Computed values

| compound | space group | functional | theoretical direct band gap with SOC [eV] |
|---|---|---|---|
| RbSbF<sub>6</sub> | R-3, rhombohedral | r2SCAN | 6.29 |
| Ta2Se3S6 | P-1 | r2SCAN+rVV10 | 0.90 |
| Pb4GeTeS4 | R3m | r2SCAN+rVV10 | 0.29 |
| ZnCdPbO<sub>4</sub> | Imma, orthorhombic | r2SCAN | 0.24 |
| InTlGeSe<sub>3</sub> | P2<sub>1</sub>/m, monoclinic | r2SCAN+rVV10 | 0.84 |
| AuPd<sub>2</sub>F<sub>11</sub> | Ibam, orthorhombic | r2SCAN+rVV10 | 0.92 |
| Bi4MgO8 | P-1 | r2SCAN | 1.21 |
| ThH2Cl2 | R-3m | r2SCAN+rVV10 | 3.51 |
| CuLaTeSe | P2<sub>1</sub>/c, monoclinic | r2SCAN+rVV10 | 0.51 |
| Bi<sub>3</sub>SrO<sub>4</sub>I<sub>3</sub> | I4mm, tetragonal | r2SCAN+rVV10 | 0.05 |
| HfSeS | C2/m, monoclinic | r2SCAN+rVV10 | 0.89 |
| Ga3Sn5F19 | I4cm | r2SCAN | 4.38 |
| CsLiTlBr3 | P21/m | r2SCAN+rVV10 | 3.69 |
| BiCa<sub>4</sub>SbO | I4mm, tetragonal | r2SCAN+rVV10 | 1.10 |
| SrSnGeO5 | C2/c | r2SCAN | 3.33 |
| BiAgSr<sub>2</sub>O<sub>6</sub> | P2<sub>1</sub>/c, monoclinic | r2SCAN | 1.57 |